At the rev-vdW-DF2 level, the band of the Si-O stretch of O bonded to Ga and Si (mixed with the Ga-O stretch of O bonded to Ga and Si; one mode per cell) at the reacting site before the step O-SiH3* + H2O → O-SiH2(OH)* + H2 (earlier: SiH3(NiPr2) binds at O-H and loses NiPr2 as HNiPr2) on amorphous InGaZnO4 with a surface OH density of 6.9 nm⁻² (1.2 nm² cell) (remark: such values missed their lab check in r2SCAN+rVV10; one small patch, and a learned potential made the glass) shows a harmonic wavenumber of 971 cm-1.
According to LAK on r2SCAN geometries, an In atom (bonded to 6 O; 3.07 Å from the defect) at an O vacancy holding two H (charge +2; as one H on metal and a hydroxyl; the missing O was bonded to 3 In and 1 Ga; nearest metals In at 2.1 Å, Ga at 2.2 Å, In at 2.2 Å, In at 2.5 Å and In at 3.4 Å) in a-In-Ga-O (cation ratio In:Ga = 3:1) (remark: such values missed their lab check, which had only other elements; a learned potential made the glass) has a quadrupole coupling C_Q of ¹¹⁵In of -189 MHz.
At the harmonic transition-state theory on rev-vdW-DF2 level, CH3CH(CH3)OH* decomposition to CH3CH(CH2)OH* and H* on the (111) face of rhodium carrying 1.9 acetylacetonate groups per square nanometer (1.57 nm² cell, acac: acetylacetonate) (remark: this method missed its lab check on clean surfaces' barriers; may be too fast, as any rise to the separated fragments isn't counted) shows a log10 of the forward rate constant in s⁻¹ (200 °C) of 5.5, a log10 of the forward rate constant in s⁻¹ (300 °C) of 6.8 and a log10 of the forward rate constant in s⁻¹ (400 °C) of 7.7.
At the PW6B95-D3(BJ)//ωB97X-D3(BJ) level, the VOCl3·(CH3)3CNH2 reactant complex preceding gas-phase protolysis to VO((CH3)3CNH)Cl2 + HCl (singlet) (remark: not checked against measurements) shows an enthalpy at 298 K relative to the separated reactants of -69.8 kJ/mol.
At the ωB97M-V//r2SCAN+rVV10 level, the reaction Si2Cl6 → SiCl3* + SiCl3* (dissociative adsorption; SiCl3 = trichlorosilyl) on bare MgO(100) facet (1.41 nm² cell) (remark: not checked against measurements) shows a reaction energy (from the separated reactants to the product) of -1.72 eV.
According to r2SCAN+rVV10, CH4 adsorbed on hydroxylated monoclinic ZrO2(-111), with 2.3 terminal OH, 2.3 bridging OH and 2.3 H2O per nm² (coverage 0.75 per nm², intact) (remark: not checked against measurements) has an adsorption energy (negative if bound) of -0.25 eV.
According to transition-state theory on ωB97M-V//r2SCAN+rVV10 with a CCSD(T) cluster correction, the reaction H(g) + Cl* → HCl(g) (abstraction by a radical) at a surface C atom on diamond(001)-2×1 with H on all other surface sites (a neighbouring C bears H, 1.01 nm² cell) (remark: r2SCAN+rVV10 missed its lab check on barriers) has a log10 of the rate of crossing the barrier in s⁻¹ (from the gas at 1 Torr, per free site, 700 °C) of 4.3, a log10 of the rate of crossing the barrier in s⁻¹ (from the gas at 1 Torr, per free site, 900 °C) of 4.6 and a log10 of the rate of crossing the barrier in s⁻¹ (from the gas at 1 Torr, per free site, 1100 °C) of 4.8.
According to transition-state theory on HSE06-D3(BJ)//r2SCAN+rVV10, the etch step (*N)3Si(NH2) + HCl(g) → (*N)2SiCl(NH2) + *NH (HCl breaking the Si-N back bond) on (10-10) face of beta-Si3N4 carrying 4.5 NH2 and 4.5 NH groups per square nanometer (1.32 nm² cell) (remark: r2SCAN+rVV10 missed its lab check on barriers; a higher saddle may lie on the way; the saddle covers only a later part of the step) has a log10 of the rate of crossing the barrier in s⁻¹ (from the gas at 1 Torr, per free site, 600 °C) of -3.0.
At the optB88-vdW//rev-vdW-DF2 level, the reaction HfH(NH2)CpCl2* → HfH(NH2)Cl2* + (Cp)* on Hf/N-terminated HfN(100) (remark: the same calculation in rev-vdW-DF2 missed its lab check) shows an activation barrier from the adsorbed reactant of 0.79 eV.
According to optB88-vdW//rev-vdW-DF2, the reaction Ru(hfac)2(CO)2* → Ru(hfac)2(CO)* + CO* on Ru(0001) precovered with 3.8 CO per nm² (1.59 nm² cell, hfac: hexafluoroacetylacetonate) (remark: the same calculation in rev-vdW-DF2 missed its lab check on clean surfaces' barriers) has an activation barrier from the adsorbed reactant of 0.13 eV and an energy of the transition state less that on the clean surface, both relative to the gas of 0.19 eV.
According to r2SCAN+rVV10, the band of the torsion of OH bonded to Si (mixed with the motion of the slab's own bonds; skeletal bend at Si bonded to four O; the higher in wavenumber of 2 such; one mode per cell) at the reacting site after the step O-H* + SiMe3(OEt) → O-SiMe2(OEt)* + CH4 on amorphous SiO2 with 4.1 OH per nm² (1.5 nm² cell) (remark: such values missed their lab check in r2SCAN+rVV10; one small patch, and a learned potential made the glass; the product may have lower forms; less sure, as it couples to atoms that were held) has a harmonic wavenumber of 790 cm-1.
At the r2SCAN+rVV10 level, an α-In2Se3-type monolayer of AlInSe2Te (Se-Al-Te-In-Se from the bottom) (the polar form is the one with its fourfold metal below, uniform polarization reversal at fixed lattice, starting with the fourfold metal below and sixfold above, s is the path length over all atoms) (remark: not checked against measurements) shows an energy relative to the start at s = 0.38 Å of 2.9 meV per 5-atom cell, an energy relative to the start at s = 0.77 Å of 8.8 meV per 5-atom cell, an energy relative to the start at s = 1.17 Å of 16.1 meV per 5-atom cell, an energy relative to the start at s = 1.55 Å of 21.8 meV per 5-atom cell, an energy relative to the start at s = 1.94 Å of 18.4 meV per 5-atom cell and an energy relative to the start at s = 2.33 Å of 3.3 meV per 5-atom cell.